DFT results

PBE predicts that Ta2NbSi6 in C222 (-0.5% biaxial strain in the (001) plane) has an electronic density of states at the Fermi level N(EF) of 0.360 states/eV per atom, an energy difference ΔE with respect to the unstrained lattice of 0.983 meV/atom and a ⟨σ∥⟩ (tension positive) of -2.088 GPa. PBEsol predicts that CoRu2Ni in P3m1 has a density ρ of 11.00 g cm⁻³, a mean nearest-neighbour (NN) spacing of 2.489 Å, an a of 2.628 Å, a c of 8.075 Å and an average Ru-site bond length (12 nearest neighbors) of 2.595 Å.